Simulation summary

Crystal & Symmetry & Method & Remark & Calculated absorption onset energy minus bandgap [eV] & Energy at which direct absorption first reaches 10 per micrometre [eV] & Optical absorption coefficient for vertical transitions at a wavelength of 589 nm [per μm] & Theoretical maximum power conversion efficiency of a 0.5 μm thick solar cell from direct absorption [%] \\
\hline
Cs$_2$CeHo$_2$Se$_6$ & #12 & r2SCAN+rVV10 shifted to the HSE06 gap & 4f levels left out & 0.28 & 2.56 & 0.024 & 15.0 \\
K$_3$PrBi$_2$Se$_6$ & #12 & r2SCAN+rVV10 shifted to the HSE06 gap & 4f levels left out & 0.36 & 3.05 & 0.00 & 4.5 \\
GdBi$_2$O$_4$At & #123 & r2SCAN shifted to the HSE06 gap & - & 0.63 & 3.17 & 4.1 & 15.1 \\
La$_4$CuO$_7$ & #12 & r2SCAN shifted to the HSE06 gap & - & 0.11 & 3.35 & 0.00 & 1.9 \\